Formula & Symmetry & Method & Remark & Highest zone-center phonon [cm-1] \\
\hline
Cu4Pb2SeSTe4 & Cm & PET-OMAD-S (machine-learned potential) & without LO-TO splitting & 318 \\
KCd$_2$InS$_4$ & I-42m & DFT (PBEsol) & without LO-TO splitting & 319 \\